DFT results

H-terminated Si(111) with one H per top-layer Si atom, etch step H2O2(g) → OH (on its neighbour Si) + OH (on the site's own Si), with the surface's Si-Si (the named bond) parted, which frees SiF3(OH) (the first reaction of H2O2 near the Si-Si back bond of (*Si)SiF3; once the site has reacted with 2 HF), lateral cell area of 1.15 nm² | HSE06-D3(BJ)//r2SCAN+rVV10 (remark: not checked against measurements) | adsorption energy of the reactant in the initial state, negative when bound -0.24 eV | reaction energy from the separated reactants to the product -5.48 eV
α-cristobalite SiO2(101) terminated by 4.9 non-geminal single silanol groups per nm², reaction O-Hf(C5H5)(NMe2)2* + H2O2 → O-Hf(C5H5)(NMe2)(OOH)* + HNMe2 (co-reactant's ligand exchange; following O-H* + HfCp(NMe2)3 → O-Hf(C5H5)(NMe2)2* + HNMe2; the grafted Hf is bonded to one O of the surface), 1.63 nm² slab cell | r2SCAN+rVV10 (remark: not checked against measurements) | ΔE_ads before reaction (negative if bound) -0.81 eV | reaction energy after desorption of the gaseous product, relative to the separated reactants -0.59 eV | reaction energy at the most stable site found, from separated reactants to separated products -0.96 eV | reaction energy from separated reactants to adsorbed products, before desorption -1.28 eV | desorption energy of the gaseous product 0.70 eV